Calculations on Sc2Mg2S3Te2 in P-3m1, No. 164 with LDA yield a ΔE_f of -1.32 eV per atom.

Calculations on Ba4NiP in P2/m with r²SCAN yield a ΔE_f of -0.43 eV per atom.

With LDA, we obtain for AlSc2N3 in Cmc21, No. 36 (remark: doubtful: it includes the strain energy of another functional's geometry) a ΔE_f of -1.92 eV per atom.

With PBEsol, we obtain for ZnPd3 in Imm2, No. 44 a ΔE_f of -0.30 eV per atom.